PET-OMat-S (machine-learned potential) gives tetragonal lanthanum dicarbide [No. 139] an energy of formation of -0.24 eV/atom. In the lab, it shows a formation enthalpy of -17 kcal/mol (298 K).
PET-OMAD-S (machine-learned potential) gives orthorhombic Cs₃Rb₃Cl₃IBr₂ [No. 35] an energy of formation of -1.85 eV/atom.
PET-OMat-S (machine-learned potential) predicts that hexagonal lanthanum(III) chloride has an energy of formation of -2.63 eV/atom. When it is measured, the formation enthalpy is -1071.1 kJ/mol (298.15 K).
PBE predicts that rhombohedral ScGaO₃ [No. 155] (remark: doubtful: it includes the strain energy of another functional's geometry) has an energy of formation of -2.61 eV/atom.